{"compound": "Ca2CuGe2", "space_group": "C2/m, monoclinic", "method": "DFT-PBEsol", "calculated electronic band gap [eV]": 0.00}
{"compound": "RuRhNi3Al5", "space_group": "P4mm", "method": "MS1", "calculated electronic band gap [eV]": 0.00}